First-principles data

strontium gallium oxide (Sr<sub>8</sub>Ga<sub>8</sub>O<sub>19</sub>) (space group Cm) was studied in r2SCAN meta-GGA, where its net magnetization equals 0.00 Bohr magnetons per atom. Within r2SCAN meta-GGA, platinum gallium phosphide (Pt<sub>5</sub>GaP) (space group P4/mmm) is found to have a net magnetization of 0.00 Bohr magnetons per atom. Within r2SCAN meta-GGA, molybdenum aluminum silicide (MoAlSi) (space group P3<sub>2</sub>12) is found to have a net magnetization of 0.00 Bohr magnetons per atom. SrBiO3 (space group P21/c) was studied in r2SCAN meta-GGA, where its net magnetization equals 0.00 Bohr magnetons per atom. Within r2SCAN meta-GGA, osmium silicide (OsSi<sub>2</sub>) (space group Cmce) is found to have a net magnetization of 0.00 Bohr magnetons per atom. zinc tin oxide (Zn<sub>2</sub>Sn<sub>3</sub>O<sub>8</sub>) (space group C2/m) was studied in r2SCAN meta-GGA, where its net magnetization equals 0.00 Bohr magnetons per atom. barium zirconium oxide (BaZr<sub>2</sub>O<sub>5</sub>) (space group Cmcm) was studied in r2SCAN meta-GGA, where its net magnetization equals 0.00 Bohr magnetons per atom. Within r²SCAN+rVV10, ordered Mg<sub>0.8</sub>Zn<sub>0.2</sub>S (space group R3m) is found to have a net magnetization of 0.00 Bohr magnetons per atom. Mn6Zn2CN (space group P4/mmm) was studied in r2SCAN meta-GGA (remark: the magnetic order is undecided), where its net magnetization equals 0.58 Bohr magnetons per atom. Within HSE06 hybrid DFT, Zn3In2Te6 (space group R3) is found to have a net magnetization of 0.00 Bohr magnetons per atom. Within r2SCAN meta-GGA, Ti2Zn3Al3 (space group Pmmm) is found to have a net magnetization of 0.00 Bohr magnetons per atom. Mn (space group Im-3m) was studied in r2SCAN meta-GGA, where its net magnetization equals 0.00 Bohr magnetons per atom.